Simulation summary

Formula  Space group  Case  Functional  Result
Hf2RuAl3 intermetallic  R-3m  -  LAK  density of states within about 0.4 eV of the Fermi level 0.668 states/eV per atom
Zr2Ti3NbN6 (zirconium titanium niobium nitride)  Pm  neutral zirconium vacancy defect (site 2 of 2), supercell of 24 atoms  DFT-PBEsol  density of states within about 0.4 eV of the Fermi level 0.358 states/eV per atom
SbP5  P21/m  -  DFT-HSE06  density of states within about 0.4 eV of the Fermi level 0.076 states/eV per atom
La2Cr2C3 (lanthanum chromium carbide)  C2/m  molybdenum dopant on a chromium site, site fraction 1/8  mBEEF  density of states within about 0.4 eV of the Fermi level 0.635 states/eV per atom
TaNb6MoC4 (tantalum niobium molybdenum carbide)  P3m1  neutral carbon vacancy defect (site 2 of 4), supercell of 48 atoms  SG4  density of states within about 0.4 eV of the Fermi level 0.531 states/eV per atom
Ta9VMo6 intermetallic  Cm  dopants close together  DFT-r2SCAN  density of states within about 0.4 eV of the Fermi level 0.887 states/eV per atom; interaction energy of the pair (negative for attraction) -0.066 eV
BaLaPd2As2 (barium lanthanum palladium arsenide)  P-3m1  neutral palladium vacancy defect, supercell of 24 atoms  DFT-r2SCAN  density of states within about 0.4 eV of the Fermi level 0.326 states/eV per atom
HfMoAs  P31m  neutral Mo vacancy, 27-atom cell  DFT-r2SCAN  density of states within about 0.4 eV of the Fermi level 0.461 states/eV per atom